PBEsol ΔSCF on r²SCAN+rVV10 geometries predicts that a surface Ni atom (bonded to 6 Al and 4 Ni, and to Cl and W of the adsorbate; level with the adsorbate-free surface's top heavy atom) beside intact adsorbed WCl6 on clean (110) surface of NiAl (adsorption density 1.08 nm⁻²) (remark: its lab check passed, but had no case like this; partly dissociated, with a bond stretched by over 18%; may be in another magnetic state; at best metastable, as a reacted form is lower) has a core-level Ni 2p3/2 binding energy (from the Fermi level, calibrated to one measured line) of 852.73 eV and a core-level Ni 2p3/2 binding-energy shift (relative to the substrate's own line) of -0.14 eV.

HSE06 ΔSCF on r²SCAN+rVV10 geometries predicts that a Ni atom (in C3NiO3; bonded to 3 C, and to O of the surface) of the adsorbed product of the step Ni(CO)4 → Ni(CO)3* + CO on hydroxylated m-HfO$_2$($\bar{1}$11) slab with 2.3 singly coordinated and 2.3 bridge-bonded OH groups per nm² of surface (adsorption density 0.76 nm⁻²) (remark: its lab check passed, but had no case like this; its calibration, in a metal, may not carry over; the product may have lower forms; less sure for a transition metal in a compound) has a core-level Ni 2p3/2 binding energy (from the vacuum level of the adsorbate-free surface, calibrated to one measured line) of 859.87 eV.

PBEsol ΔSCF on r²SCAN+rVV10 geometries gives a surface Ni atom (bonded to 5 Si, and to I of the adsorbate; 0.3 Å above the adsorbate-free surface's top heavy atom) beside intact adsorbed HI on bare Pnma-NiSi(010) (shortest cell edge along b) (adsorption density 0.89 nm⁻²) (remark: its lab check passed, but had no case like this; the thin slab distorts; the surface is metastable, as it has a lower form; its calibration, in a metal, may not carry over; at best metastable, as a reacted form is lower) a core-level Ni 2p3/2 binding energy (from the Fermi level, calibrated to one measured line) of 852.74 eV.

r²SCAN ΔSCF on r²SCAN+rVV10 geometries gives a surface Ni atom (bonded to H and 9 Ni, and to C of the adsorbate; level with the adsorbate-free surface's top heavy atom; one of 2 alike) beside the adsorbed product of the step ZnEt2 → ZnEt* + Et* on pristine Ni(111) (adsorption density 1.20 nm⁻²) (remark: its lab check passed, but had no case like this; its calibration, in a metal, may not carry over; the product may have lower forms; about the mean of a spin-split line) a core-level Ni 2p3/2 binding energy (from the Fermi level, calibrated to one measured line) of 851.99 eV.